Computed values

| compound | system | functional | remark | core-level Zr 3d5/2 binding-energy shift (relative to the substrate's own line) [eV] |
|---|---|---|---|---|
| hydroxylated monoclinic ZrO2(-111) surface (4.5 bridging OH/nm²) | surface Zr atom (bonded to 6 O, and to C of the adsorbate; 1.2 Å below the adsorbate-free surface's top heavy atom) beside the adsorbed product of the step O-Zr(NMe2)3* → O-Zr(NMe2)(NMeCH2)* + HNMe2 (earlier: Zr(NMe2)4 binds at O-H and loses NMe2 as HNMe2), at a coverage of 0.75/nm² | PBEsol ΔSCF on r2SCAN+rVV10 geometries | its lab check passed, but had no case like this; the product may have lower forms; less sure for a transition metal in a compound | -0.02 |